Calculated properties

According to PBEsol, a (110) slab of SrGaP [No. 62] (7.7 Å film) has a WF of 3.1 eV. According to PBEsol, a (11-20) slab of HoCd2 [No. 191] (4.9 Å film) has a WF of 3.6 eV. According to r2SCAN+D3(BJ)-ATM, neutral antisite Mo on the Ta sublattice (Mo_Ta) (site 2 of 2) in a sheet of Ta2Mo3S10 (30-atom cell) has a WF of 6.0 eV. At the vdW-DF-C09 level, a (101) slab of Ca4PtAu [No. 123] (12.1 Å film) shows a WF of 1.8 eV. At the r²SCAN level, the (110) surface of Ba3MgAg2 [P4/mmm] (11.4 Å film) shows a WF of 2.3 eV. According to optPBE-vdW, a (11-20) slab of Zr2PtPdGa2 [No. 187] (4.5 Å film) has a WF of 4.6 eV. At the r²SCAN level, a (10-10) slab of Ta2PdAl3 [No. 194] (8.9 Å film) shows a WF of 4.2 eV. According to r²SCAN, the (11-20) surface of ScPtNiGa [P-6m2] (10.4 Å film) has a WF of 4.3 eV. At the r2SCAN+SOC level, the (100) surface of Sc3Pt2Al [Immm] (5.3 Å film) shows a WF of 3.6 eV. At the PBEsol level, a (100) slab of BaScAu [No. 129] (9.6 Å film) shows a WF of 2.6 eV. At the vdW-DF-cx level, a slab model of the (101) surface of Sc3PdGa2 (about 9 Å thick ({310} on the underlying cubic axes), with Al for the outermost Ga) shows a WF of 3.0 eV. According to r²SCAN, the (100) surface of Sc6Zr2O [C2/m] (17.4 Å film) has a WF of 3.4 eV. At the vdW-DF2 level, a (100) slab of CaMgCu [No. 57] (5.7 Å film) shows a WF of 1.8 eV. According to r2SCAN-L, the (110) surface of Li4IrO5 [I4/m] (9.4 Å film) has a WF of 4.6 eV. According to AM05, a (110) slab of CuPtSb [No. 216] (10.7 Å film) has a WF of 4.6 eV. According to r²SCAN, a (110) slab of Sr4AuGa [No. 123] (8.2 Å film) has a WF of 2.8 eV.